First-principles data

When Li3AlP2 (P4_2/mcm) is calculated with HSE06 hybrid DFT, the computed band gap is 2.25 eV. Experiment gives Li3AlP2 (orthorhombic, Cmce) a band gap of 2.75 eV (approximate value).